Task: estimate the r²SCAN result for Ti2NbVPt12 (I4/mmm).
Answer: magnetic moment per atom 0.14 Bohr magnetons per atom

Q: What does r²SCAN give for the InGa2As3(100) surface (C2) (6.1 Å film)?
A: The computed minimum direct band gap is 0.654 eV.

Q: What does r²SCAN give for Pd4Si (P4/nbm)?
A: The V/N is 15.0 Å3/atom.

Task: estimate the N12 result for Ni6AgCu (P-1).
Answer: magnetic moment per atom 0.32 Bohr magnetons per atom